First-principles data

formula & case & theory & remark & result \\
\hline
adsorbed CH$_{2}$ on Rh(111) (cyclopentadienyl precoverage 1.9 nm⁻²) & 1.57 nm² cell & rev-vdW-DF2 & this method missed its lab check on clean surfaces & formation energy ΔE$_{f}$ with respect to gaseous CH$_{4}$ and H$_{2}$ 0.76 eV \\
near-interfacial C atom occupying one Si site in a stack of SiO$_{2}$ on the polar planes of 4H-SiC & 1.3 Å into the amorphous SiO2 from interface 2, the C face, (000-1), of 4H-SiC against SiO2, at a site bonded to 4 O, Fermi level at the VBM of 4H-SiC, against graphite and Si & HSE06 & one site in one model; not checked against measurements & E^f (q = +2) 6.30 eV; E^f (q = +1) 6.40 eV; E^f (q = 0) 6.30 eV \\
SiH$_{3}$* on I-precovered Mo(321), 6.3 I nm⁻² & 1.11 nm² cell & optB88-vdW//rev-vdW-DF2 & the same calculation in rev-vdW-DF2 missed its lab check on clean surfaces & formation energy ΔE$_{f}$ with respect to gaseous SiH$_{4}$ and H$_{2}$ -1.30 eV; weakening of adsorption relative to the clean surface (positive if weaker) 0.95 eV \\